- chalcopyrite AgAlS2 (I-42d), Cd substituting for Ag, 1 in 8: PET-OMAD-S (machine-learned potential) substitution energy 0.0 eV
- MoSnSe4, tellurium replacing selenium (next to 2 Mo and 1 Sn) in a sheet, 1 of 24 replaced: r2SCAN+SOC (remark: doubtful: it includes the strain energy of another functional's geometry) substitution energy 0.5 eV
- Nb3Ta2HfN6 (No. 187), titanium replacing tantalum, 1 of 8 replaced: r²SCAN substitution energy -1.2 eV
- Ni7CoSi2Ge2 (No. 6), gallium replacing silicon (next to 10 Ni), 1 of 4 replaced: TM (remark: doubtful: it includes the strain energy of another functional's geometry) substitution energy 0.6 eV